When a free-standing (001) film of 6 cation layers cut from polar orthorhombic (Pca21) ZrO2 (polar axis c, with 2 × (O added as a peroxide) on each face per 27 Å² cell, faces named by its polarization as cut) is calculated with r2SCAN+rVV10 (remark: not checked against measurements; the film left that phase as it relaxed, and what it became depends on the search; rough, as the bare film leaves this phase), the energy to add oxygen from O2 to the adsorbate-free film as peroxide, per added atom (negative if downhill) is 0.225 eV.
When an α-In2Se3-type monolayer of In2Te3 (in a form with sixfold metals and the middle anion centred (AbCaB), on the polar form's lattice) is calculated with DFT-r2SCAN (remark: not checked against measurements), the energy relative to the polar phase is 268.95 meV per 5-atom cell.
We ran r2SCAN+rVV10 on the band of the free N-H stretch of hydrogen-bonded NH2 bonded to Hf and Si (the lower in wavenumber of 2 such; one mode per cell) at the reacting site before the step N-H* + N-Hf(NH2)3* → (N)2Hf(NH2)2* + NH3 (earlier: HfCl4 binds at N-H and loses Cl as HCl, then NH3 replaces the grafted group's Cl with NH2, releasing HCl (three times)) on NH2/NH-terminated β-Si3N4(0001) (6.0 NH2 nm⁻², 6.0 NH nm⁻²) (supercell cross-section 1.5 nm²) (remark: not checked against measurements) and found that its IR intensity per cell with the field normal to the surface is 3.7 km/mol.
When the O_i-Ti_Ga complex in monoclinic Ga2O3 (q = +1, sites: Ga (6 O at 1.94–2.07 Å) and O (3 Ga at 1.84–1.94 Å)) is calculated with DFT-r2SCAN (remark: such values missed their lab check), the initial-state ΔBE(O 1s) vs. defect-free crystal (single atom at r = 1.0 Å from defect center) is 2.52 eV, the initial-state ΔBE(O 1s) vs. defect-free crystal (single atom at r = 1.5 Å from defect center) is 2.89 eV, the initial-state O 1s core-level binding-energy shift relative to the perfect crystal (single atom 2.1 Å from the defect center, lower value of the 2 inequivalent sites at that distance) is 0.45 eV, the initial-state O 1s core-level binding energy shift relative to the pristine crystal for an atom 2.1 Å from the defect center (higher value of 2 inequivalent site types at that distance) is 0.86 eV, the initial-state ΔBE(O 1s) vs. defect-free crystal (single atom at r = 2.5 Å from defect center) is 0.69 eV and the initial-state ΔBE(O 1s) vs. defect-free crystal (single atom at r = 2.6 Å from defect center) is 0.42 eV.